Simulation summary

compound  space group  system  method  remark  result
wurtzite Al0.67Sc0.33N with Mg on 8.33% of the cation sites and O on 8.33% of the anion sites  -  cell relaxed to zero stress, single Al28Sc16Mg4N44O4 SQS, all units switched together via the layered hexagonal phase  DFT (LDA)  the same calculation in r2SCAN+rVV10 missed its lab check; real films switch at far lower fields  Ec (intrinsic, max. path slope, forward) 6.2 MV/cm; intrinsic coercive field from the maximum slope of the switching path, backward 6.5 MV/cm
isolated As⁰–Rb⁰ atom pair  -  lowest state found, E(AB) − E(A) − E(B)  scalar-relativistic ωB97M-V  not checked against measurements  pair potential V(r) at r = 2.2 Å 1.363 eV; pair potential V(r) at r = 2.4 Å 0.256 eV; pair potential V(r) at r = 2.6 Å -0.545 eV; pair potential V(r) at r = 2.8 Å -0.941 eV
4H-SiC  P63mc  interstitial Mo, net spin 1 μB at charge +1 and 0 μB at charge 0  hybrid DFT (HSE06)  such values missed their lab check  free-to-bound emission linewidth at 0 K (electron capture in charge state +1) 0.34 eV; 0 K emission peak width (FWHM) for capture of a VBM hole by the 0 charge state 0.38 eV
bare Mo(110)  -  C atom (in C12H11Mo; bonded to H, 2 C and Mo; one of 6 alike) of reacted Mo(C6H6)2 (split into C12H11Mo (on Mo) and H (on Mo)), coverage 0.89 per nm²  r2SCAN ΔSCF on r2SCAN+rVV10 geometries  its lab check passed, but had no case like this; other products may be lower  Fermi-referenced C 1s XPS binding energy calibrated to a single measured peak 284.53 eV
Mg segregated at the Σ7 (21-30)[0001] symmetric tilt grain boundary in hcp Ru  -  solute concentration at the boundary of 1 atom/0.61 nm²  DFT-PBEsol  only its sign in r2SCAN was checked against measurements; the host has moments that may be an artifact  effect of solute on work of separation, per solute atom, Rice-Wang (positive = cohesion-enhancing, negative = embrittling), ground-state solute site on either fracture surface -0.94 eV
rock salt-type AlN:Zn,Hf (16.7% Zn, 16.7% Hf, relative to all cations)  -  stress-free, Al32Zn8Hf8N48 SQS supercell, one configuration  DFT-PBEsol  not checked against measurements  cell parameter a 4.202 Å
ZrSiO4  I41/amd  As migration by the interstitial mechanism, path: the lowest for long-range travel along one line, charge -1  DFT-PBEsol  a rival form or path lies close; not checked against measurements  lowest principal component of the activation elastic dipole tensor, transition state minus the orientation average of the ground state (positive if the crystal expands) -0.9 eV; middle principal value of the elastic dipole difference between the transition state and the orientational average of the ground state, positive for expansion 0.4 eV; largest principal value of the saddle-point elastic dipole tensor relative to the orientationally averaged ground-state dipole tensor (positive for lattice expansion) 6.2 eV
reaction cyclo[CH2CH2CHCHCH]* → CpH* + H* on Ru/Si-terminated CsCl-type RuSi(110)  -  -  rev-vdW-DF2  -  C–H distance in the transition state, breaking bond 1.67 Å; magnitude of the TS imaginary frequency with the slab atoms held fixed 414 cm^-1; net Bader charge of the adsorbate at the transition state -0.08 e; ZPE difference between transition state and initial state -0.17 eV
monoclinic Hf0.75Zr0.25O2 (P21/c) with uncompensated O vacancies on 6.25% of O sites  -  stress-free, Hf24Zr8O60 SQS supercell, one configuration  DFT (LDA)  not checked against measurements  direction-averaged clamped-strain static permittivity 19.0; direction-averaged optical permittivity 6.17; ε_min^S (static, smallest principal value) 15.7; median principal value of the static relative permittivity tensor, constant strain 19.4; highest principal component of the static clamped-strain permittivity 22.0
CrB-type NbB  Cmcm  -  DFT (r2SCAN)  not checked against measurements  open Fermi surface sheets as a percentage of total Fermi surface area 99 %
gas-phase reaction Al(CH3)ClI → AlCl + CH3I  -  -  CCSD(T)//PBE0-D3(BJ)  the same calculation in ωB97M-V missed its lab check on main-group barriers  activation enthalpy at 298 K (one step) 392.4 kJ/mol
freestanding Hf0.5Zr0.5O2 membrane with (100) faces and 6 cation layers, derived from the polar oIII polymorph (Pca2_1)  -  polar axis c, Hf and Zr in alternate planes, 1×2 cell, bare, doped with 1 Sr for Hf and 1 O vacancy per 51 Å² cell, dopants in the outermost cation layer at the face with the lower vacuum level before doping  one-shot HSE06 on r2SCAN+rVV10 orbitals and geometries  not checked against measurements; the k-mesh can miss a band edge  ionisation energy (face with the higher vacuum level before doping) 8.36 eV; ionisation energy (face with the lower vacuum level before doping) 6.99 eV; electron affinity (face with the higher vacuum level before doping) 3.37 eV; electron affinity (face with the lower vacuum level before doping) 1.99 eV; computed band gap (counting any surface states) 4.99 eV
second transition state for Si–N bond breaking in aqueous silicon nitride etching by H2O with the aid of HF (cluster model Si(NH2)3-NHSiH3)  -  3 further explicit waters, etchant at 1 mol/L, associative path; at this point: 2 H transfers  B3LYP-D4/C-PCM  -  Si–N distance to the leaving group 1.743 Å; imaginary frequency (absolute value) 678 cm^-1
InGaZnO4 (R3m) with Sn on 11.1% of the Zn sites (1.4×10²¹ cm⁻³)  -  crystal with Ga and Zn in separate layers, periodic array of neutral dopants, at the undoped r2SCAN lattice, no spin-orbit coupling  DFT (r2SCAN)  not checked against measurements; its carriers just fill a band of the ordered array, and might be free in a random alloy  computed shift in bandgap energy from the undoped to the doped crystal (host-like band edges) -0.163 eV
amorphous Al2O3 bearing 7.2 fluorine atoms per square nanometer  -  surface F atom (bonded to Al, and to Al of the adsorbate; 0.4 Å above the adsorbate-free surface's top heavy atom) beside intact adsorbed AlMe2Cl, coverage 0.90 × 10¹⁴ cm⁻²  PBEsol ΔSCF on r2SCAN+rVV10 geometries  its lab check passed, but had no case like this; one small patch, and a learned potential made the glass; the surface is metastable, as it has a lower form; a bond of the surface opens  F 1s binding energy (referenced to the vacuum level of the adsorbate-free surface, calibrated to one measured line) 693.31 eV
titanium mononitride  Fm-3m  Si diffusion by exchange with a vacancy, substitutional on the N site, paired with V_N  DFT (r2SCAN)  -  Bader charge of Si in the lowest-energy configuration -1.31 e; magnetic moment of the silicon atom in the minimum-energy configuration 0.0 Bohr magnetons; relaxation volume Ω_rel of the lowest-energy state 12.5 Å³; d_min(Si-Ti) in the lowest-energy configuration 2.26 Å
amorphous In-Ga-Zn-O (In:Ga:Zn = 1:4:1)  -  O atom (bonded to 3 Ga; 3.56 Å from the defect) at an O vacancy holding one H (charge +1; as H on metal; the missing O was bonded to 3 Ga; nearest metals Ga at 1.8 Å, Ga at 2.0 Å, Ga at 2.1 Å, Ga at 2.8 Å and Ga at 3.4 Å)  HSE06 on r2SCAN geometries  such values missed their lab check; a learned potential made the glass  electric quadrupole coupling constant C_Q of the O-17 nucleus 5.83 MHz
NiSi  Pnma  V on Si's site  RPBE + defect scattering theory  not checked against measurements; it's magnetic in only some functionals  orientationally averaged specific residual resistivity (dilute limit) 26.2 μΩ cm per at.%
amorphous oxide of Ga and Zn in the atomic ratio 1:2  -  Zn atom (with a share of the trapped electrons; neighbours O at 1.98, 2.00 and 2.07 Å; nearest metal Ga at 2.35 Å; 5.37 Å from the defect) at an O vacancy holding one H (charge -1; as H on metal; the missing O was bonded to 2 Ga and 1 Zn; nearest metals Zn at 1.6 Å, Ga at 1.8 Å, Zn at 3.0 Å, Ga at 3.2 Å and Zn at 3.3 Å)  LAK ΔSCF on r2SCAN geometries  not checked against measurements; a learned potential made the glass; metals trap two of the electrons, and in HSE06 such forms are almost never as stable as charge +1; without the cell's charged background, about 0.2 eV higher per unit of positive charge  Zn 2p core-level binding energy shift relative to the Zn average in the defect-free film -0.18 eV
gas-phase reaction Mo(NEt2)5 → MoH(NEt2)4 + EtN=CHMe  -  -  ωB97M(2)//PBE0-D3(BJ)  not checked against measurements  reaction enthalpy change, ΔH_rxn (298 K) 83.4 kJ/mol
gas-phase dissociative electron attachment e⁻ + Rh(hfac)(cod) → Rh(cod)⁻ + hfac  -  cod: 1,5-cyclooctadiene, hfac: hexafluoroacetylacetonato  B2GP-PLYP-D3(BJ)//ωB97X-D3(BJ)  not checked against measurements; a ground state's spin is unsure  0 K thermochemical limit for the reaction 4.68 eV
Cl-loss channel forming ZrCl2(O2CH)⁻ in DEA to gaseous ZrCl3(O2CH)  -  -  PBE0-D3(BJ)//ωB97X-D3(BJ)  not checked against measurements; a ground state's spin is unsure  0 K thermochemical limit for the reaction 3.64 eV
H2S adsorbed on hydroxylated monoclinic HfO2(001), with 7.6 bridging OH per nm²  -  coverage 0.95 per nm², intact  rev-vdW-DF2//r2SCAN+rVV10  not checked against measurements  ΔE_ads (negative means binding) -0.55 eV
F_O defect in a-In-Zn-O (In/Zn = 1/1)  -  O site originally coordinated by three Zn (1.93, 1.95, 2.18 Å) and one In (2.05 Å)  DFT (r2SCAN)  a learned potential made the glass; not checked against measurements; one site in one model  O vacancy filling energy relative to ½F2 (q = 0 empty, q = +1 filled, EF at the CBM, negative if exothermic) -4.56 eV; O vacancy filling energy relative to ½F2 (q = +2 empty, q = +1 filled, EF at the CBM, negative if exothermic) -3.81 eV